When the surface reaction CNH2_ads → CNH_ads + H_ads on CoSi2(110), Co/Si termination is calculated with optB88-vdW//rev-vdW-DF2 (remark: not checked against measurements), the reaction energy (each species adsorbed separately) is 0.19 eV. We ran optB88-vdW//rev-vdW-DF2 on the elementary step AlH(CH3)2(ads) + CuI(ads) → AlH(CH3)2I(ads) + Cu(ads) on η2-CuAl(001) (Al/Cu termination, axes b < c < a) (remark: this method puts whole depositions too far uphill) and found that its reaction energy (each species adsorbed separately) is 0.37 eV.